{"compound": "Bi2Te2S", "system": "sheet", "method": "GGA-PBEsol", "hole effective mass mh* harmonically averaged over directions [m₀]": 0.338, "alloy formation energy referenced to the corresponding Bi2Te3 and Bi2S3 sheets [meV per atom]": 35.42}
{"compound": "YCl3", "space_group": "C2/m", "system": "sheet, 2 layers", "method": "DFT-LDA", "remark": "doubtful", "hole effective mass mh* harmonically averaged over directions [m₀]": 2.735}
{"compound": "tetragonal CdAlGaTe4", "space_group": "I-4, No. 82", "method": "MS2", "hole effective mass mh* harmonically averaged over directions [m₀]": 0.319, "ΔE_mix vs. I-4 CdAl2Te4 and I-4 CdGa2Te4 [meV per atom]": 1.983}
{"compound": "ScSb3Se2Te4", "space_group": "Pm", "method": "PBE+D3(BJ)", "hole effective mass mh* harmonically averaged over directions [m₀]": 0.141}